- Ni5Zn6Ga2(110) (space group I-43m), without spin polarization: r²SCAN work function φ 4.8 eV
- Ba3TiO5 (space group P4/ncc), potassium-on-barium substitution: r2SCAN, against HSE06's band edges acceptor ionization energy 0.93 eV, deepest defect level measured from the nearest band edge 0.93 eV
- Zn2Ni11O13 (space group Immm), (011) surface: r2SCAN+U energy of adsorption Ead of H bound to an anion -0.49 eV
- Cu2HgSiSe4 (space group Pmn21): r²SCAN net magnetic moment μ 0.0 μB/atom